DFT-r2SCAN run on Si: the Si(001) surface with 1 N, 1 O and 1 Si added, structure aa0050 finished: E − E_initial = -1.28 eV
PBEsol run on HfO2: polar orthorhombic HfO2 with 1 Si, 1 Y and 1 H added, and 2 Hf removed, structure 93849d finished: E − E_initial = 0.37 eV